Within PBEsol ΔSCF on r2SCAN+rVV10 geometries, a surface Cu atom (bonded to 8 Cu, and to Cl of the adsorbate; 0.1 Å above the adsorbate-free surface's top heavy atom) beside intact adsorbed SiMe3Cl on bare Cu(100) surface (adsorbed at an areal density of 0.99/nm²) (remark: its lab check passed, but had no case like this) is found to have a core-level Cu 2p3/2 binding energy (from the Fermi level, calibrated to one measured line) of 932.47 eV and a core-level Cu 2p3/2 binding-energy shift (relative to the substrate's own line) of -0.34 eV.
Within HSE06, nitrogen substituting for oxygen adjacent to nitrogen substituting for oxygen in rutile SnO2 (P42/mnm) (charge 0, spin 1, about C2h symmetry, nucleus: Sn with 5 O at 2.04 to 2.08 Å and 1 N at 2.11 Å, 2.11 Å from the atom with the most spin, mean of 4 alike) is found to have a net spin on the atom (in its Voronoi cell) of -0.005 electrons, a net s spin on the atom (in its PAW sphere) of -0.008 electrons, a net p spin on the atom (in its PAW sphere) of -0.009 electrons, a net d spin on the atom (in its PAW sphere) of 0.002 electrons and a net f spin on the atom (in its PAW sphere) of 0.004 electrons.
Within RPBE//rev-vdW-DF2, H2O* → OH* + H* on Ru(0001) precovered with 1.3 dmpd nm⁻² (1.59 nm² cell, dmpd: 2,4-dimethylpentadienyl) (remark: any barrier to entering the layer is left out) is found to have an energy of the transition state relative to the gas-phase reactant of 0.66 eV.
Within HISS, a substitutional gold dopant in diamond (C) (net magnetization 2 μB (q = -1), 1 μB (q = -2)) is found to have a mass-weighted displacement ΔQ between the charge states (-1/-2) of 1.27 amu^½ Å and a largest displacement of an atom between the charge states (-1/-2) of 0.08 Å.